When the gas-phase reaction IrCp(CO)(NCMe) → IrCp(NCMe) + CO (NCMe: acetonitrile) is calculated with ωB97M(2)//PBE0-D3(BJ) (remark: not checked against measurements), the bond dissociation enthalpy, ΔH_298 is 281.2 kJ/mol.
When the removal of one iodine atom from an isolated MoCl$_4$I molecule to leave MoCl$_4$ is calculated with B2GP-PLYP-D3(BJ)//ωB97X-D3(BJ) (remark: not checked against measurements), the BDE at 0 K is 0.98 eV.
We ran DFT-LDA on Li and In co-doped wurtzite ZnO (4.17% and 4.17% of cation sites, respectively) (zero stress, one Zn$_{44}$Li$_2$In$_2$O$_{48}$ special quasirandom structure (SQS), single-domain) (remark: the same calculation in r2SCAN+rVV10 missed its lab check) and found that its piezoelectric modulus d$_{33}$ is 13.4 pm/V, its piezoelectric modulus d$_{31}$ is -6.7 pm/V, its piezoelectric modulus d$_{15}$ is -14.9 pm/V and its substrate-clamped piezoelectric response d33,f along c is 6.37 pm/V.
When phosphorus at an interstitial site in zinc-blende SiGe (F$\bar{4}$3m) (ordered alloy, lowest-energy configuration along the migration path) is calculated with DFT (r2SCAN) (remark: a rival form or path lies close; not checked against measurements), the relaxation volume in charge state +1 with the Fermi level at the valence band maximum is 23.1 Å³ and the Ω$_{rel}$ for q = +1 with E$_F$ at the conduction-band minimum is 20.3 Å³.